formula	space group	case	functional	result
ferroelectric LiNbO3	R3c	interstitial As	r2SCAN	d_NN(As–O) at q = -1 2.05 angstrom
ZrSiO4	I41/amd	As on Si's site	HSE06	d_NN(As–O) at q = +1 1.66 angstrom; off-centre displacement of the As atom at charge +1 0.00 angstrom; d_NN(As–O) at q = -1 1.81 angstrom; off-centre displacement of the As atom at charge -1 0.40 angstrom